PdNi2InSb (space group P3m1)
functional: r2SCAN+rVV10
formation energy per atom: -0.25 eV per atom

Pt2Ag3 (space group I4/mmm)
functional: WC
remark: doubtful: it includes the strain energy of another functional's geometry
formation energy per atom: 0.04 eV per atom